First-principles data

According to r2SCAN+rVV10, a-Si<sub>0.88</sub>Zr<sub>0.12</sub>O<sub>x</sub> (remark: a learned potential made the glass) has a Cahill-Pohl minimum thermal conductivity at 300 K of 0.93 W/(m K), a Cahill minimum lattice thermal conductivity κ<sub>min</sub> at high temperature of 1.0 W/(m K), a longitudinal acoustic velocity of 5.24 km/s and a shear wave speed of 3.13 km/s.
According to r2SCAN+rVV10, amorphous Hf67Al33 oxynitride with 14% N (remark: a learned potential made the glass) has a Cahill-Pohl minimum thermal conductivity at 300 K of 0.99 W/(m K), a Cahill minimum lattice thermal conductivity κ<sub>min</sub> at high temperature of 1.1 W/(m K), a longitudinal acoustic velocity of 5.08 km/s and a shear wave speed of 2.70 km/s.
At the r2SCAN+rVV10 level, a-Hf<sub>0.9</sub>La<sub>0.1</sub>O<sub>1.95</sub> (remark: a learned potential made the glass) shows a Cahill-Pohl minimum thermal conductivity at 300 K of 0.88 W/(m K), a Cahill minimum lattice thermal conductivity κ<sub>min</sub> at high temperature of 0.97 W/(m K), a longitudinal acoustic velocity of 4.68 km/s and a shear wave speed of 2.40 km/s.
According to r2SCAN+rVV10, a-Te<sub>0.8</sub>Se<sub>0.15</sub>Ge<sub>0.05</sub> (remark: a learned potential made the glass; its conductivities tend to be high) has a Cahill-Pohl minimum thermal conductivity at 300 K of 0.23 W/(m K), a Cahill minimum lattice thermal conductivity κ<sub>min</sub> at high temperature of 0.23 W/(m K), a longitudinal acoustic velocity of 2.15 km/s and a shear wave speed of 1.14 km/s.
At the r2SCAN+rVV10 level, a-Si<sub>0.66</sub>Al<sub>0.22</sub>Ca<sub>0.12</sub>O<sub>1.77</sub> (remark: a learned potential made the glass; the cells have voids) shows a Cahill-Pohl minimum thermal conductivity at 300 K of 1.1 W/(m K), a Cahill minimum lattice thermal conductivity κ<sub>min</sub> at high temperature of 1.2 W/(m K), a longitudinal acoustic velocity of 5.86 km/s and a shear wave speed of 3.41 km/s.
According to r2SCAN+rVV10, a-Hf<sub>0.66</sub>Ta<sub>0.17</sub>Zr<sub>0.17</sub>O<sub>2.08</sub> (remark: a learned potential made the glass) has a Cahill-Pohl minimum thermal conductivity at 300 K of 0.88 W/(m K), a Cahill minimum lattice thermal conductivity κ<sub>min</sub> at high temperature of 0.97 W/(m K), a longitudinal acoustic velocity of 4.66 km/s and a shear wave speed of 2.41 km/s.
At the r2SCAN+rVV10 level, amorphous Al53Si28Li11Sr8 oxide (remark: a learned potential made the glass) shows a Cahill-Pohl minimum thermal conductivity at 300 K of 1.2 W/(m K), a Cahill minimum lattice thermal conductivity κ<sub>min</sub> at high temperature of 1.4 W/(m K), a longitudinal acoustic velocity of 6.22 km/s and a shear wave speed of 3.51 km/s.
At the r2SCAN+rVV10 level, a-SnInO<sub>x</sub> (Sn:In = 80:20) (remark: a learned potential made the glass) shows a Cahill-Pohl minimum thermal conductivity at 300 K of 0.92 W/(m K), a Cahill minimum lattice thermal conductivity κ<sub>min</sub> at high temperature of 1.0 W/(m K), a longitudinal acoustic velocity of 5.03 km/s and a shear wave speed of 2.58 km/s.
According to r2SCAN+rVV10, amorphous hafnium lanthanum aluminum oxynitride (La/(Hf+La+Al) = 0.39, Al/(Hf+La+Al) = 0.11, N/(N+O) = 0.13) (remark: a learned potential made the glass) has a Cahill-Pohl minimum thermal conductivity at 300 K of 0.82 W/(m K), a Cahill minimum lattice thermal conductivity κ<sub>min</sub> at high temperature of 0.89 W/(m K), a longitudinal acoustic velocity of 4.65 km/s and a shear wave speed of 2.38 km/s.
According to r2SCAN+rVV10, a-Al<sub>0.67</sub>Hf<sub>0.17</sub>La<sub>0.16</sub>O<sub>1.59</sub> (remark: a learned potential made the glass) has a Cahill-Pohl minimum thermal conductivity at 300 K of 1.1 W/(m K), a Cahill minimum lattice thermal conductivity κ<sub>min</sub> at high temperature of 1.3 W/(m K), a longitudinal acoustic velocity of 5.90 km/s and a shear wave speed of 3.14 km/s.
At the r2SCAN+rVV10 level, amorphous hafnium lanthanum oxynitride (La/(Hf+La) = 0.26, N/(N+O) = 0.27) (remark: a learned potential made the glass) shows a Cahill-Pohl minimum thermal conductivity at 300 K of 0.80 W/(m K), a Cahill minimum lattice thermal conductivity κ<sub>min</sub> at high temperature of 0.87 W/(m K), a longitudinal acoustic velocity of 4.48 km/s and a shear wave speed of 2.29 km/s.
At the r2SCAN+rVV10 level, a-Al<sub>0.61</sub>Li<sub>0.2</sub>Sr<sub>0.19</sub>O<sub>1.2</sub> (remark: a learned potential made the glass) shows a Cahill-Pohl minimum thermal conductivity at 300 K of 1.1 W/(m K), a Cahill minimum lattice thermal conductivity κ<sub>min</sub> at high temperature of 1.4 W/(m K), a longitudinal acoustic velocity of 6.19 km/s and a shear wave speed of 3.46 km/s.